Calculated properties

Crystal & Case & Functional & Remark & Result \\
\hline
h-BN-like Al0.75Sc0.25N with 6.25% Zr and 2.08% compensating vacancies on the cation sublattice, constrained to be planar & clamped to the wurtzite phase's (0001) plane at +1% biaxial strain, one quasi-random Al32Sc12Zr3N48 cell & HSE06 on r²SCAN+rVV10 geometries & this method missed its lab check & calculated Eg (counting any defect levels) 2.67 eV \\
P-doped rutile TiO2 (4 P on Ti sites and 1 Ti vacancy per 12 formula units) & lowest arrangement found, stress-free, space group C2 & DD-PBE0 on r²SCAN+rVV10 geometries & not checked against measurements; the rutile cell is partly reconstructed & calculated Eg 4.45 eV \\
polar o-HfO2 with 12.5% of the cations replaced by Y and 3.12% of the O sites left vacant as compensation & clamped to the polar phase's (001) plane at -2% biaxial strain, in its own lowest orientation, one quasi-random Hf28Y4O62 cell & r²SCAN+rVV10 & not checked against measurements & calculated Eg (counting any defect levels) 4.29 eV \\
Mg/Sn co-doped rocksalt GaN with 25% Mg and 25% Sn on the cation sites & stress-free, one quasi-random Ga24Mg12Sn12N48 cell & HSE06 on r²SCAN+rVV10 geometries & this method missed its lab check & calculated Eg (counting any defect levels) 2.41 eV \\
polar Pca2₁ Hf0.5Zr0.5O2 with cation-site fractions of 12.5% Sc and 6.25% Mo & stress-free, one quasi-random Hf13Zr13Sc4Mo2O64 cell, uniform polarization reversal through the tetragonal structure & HSE06 on r²SCAN+rVV10 geometries & - & calculated Eg (at the transition state) 3.28 eV \\
Hf0.5Zr0.5O2 + 12.5 at.% Sc (cation basis), orthorhombic Pbca, antipolar, with 3.12% of O sites empty to balance the dopant charge & clamped to the polar phase's (001) plane at 0% biaxial strain, in its own lowest orientation, one quasi-random Hf14Zr14Sc4O62 cell & r²SCAN+rVV10 & not checked against measurements & calculated Eg (counting any defect levels) 4.15 eV \\
perovskite compound KNbO3 & (111) film at +2% biaxial strain, space group Cm & DD-PBE0 on r²SCAN+rVV10 geometries & not checked against measurements & calculated Eg 4.00 eV \\
perovskite-type SrZrO3 with 1 Zn on the Zr sublattice and 1 vacancy on the O sublattice per 8 formula units & lowest arrangement found, stress-free, space group P1 & DD-PBE0 on r²SCAN+rVV10 geometries & not checked against measurements & calculated Eg 4.29 eV \\
non-polar orthorhombic (Pbcn) HfO2 with uncompensated vacancies on 3.12% of the O sites & clamped to the polar phase's (001) plane at -2% biaxial strain, in its own lowest orientation, Hf32O62 cell & DFT-PBEsol & not checked against measurements & calculated Eg (counting any defect levels) 1.10 eV \\
Ca/Ge co-substituted AlN in the layered hexagonal phase, kept flat, with cation-site fractions of 4.17% and 4.17%, respectively & stress-free, one quasi-random Al44Ca2Ge2N48 cell & r²SCAN+rVV10 & the same calculation in HSE06 missed its lab check & calculated Eg (counting any defect levels) 3.10 eV \\
Al/F co-substituted tetragonal Hf0.5Zr0.5O2 of space group P42/nmc, with Al on 6.25% of cation sites and F on 3.12% of anion sites & stress-free, one quasi-random Hf15Zr15Al2O62F2 cell & DFT (LDA) & not checked against measurements & calculated Eg (counting any defect levels) 4.14 eV \\
TiO2 (α-PbO2 prototype, 16 f.u.) with 1 Mg-for-Ti and 2 Sb-for-Ti substitutions & lowest arrangement found, stress-free, space group C2 & HSE06 on r²SCAN+rVV10 geometries & not checked against measurements; the α-PbO2-type cell's phonons weren't tested & calculated Eg 3.90 eV \\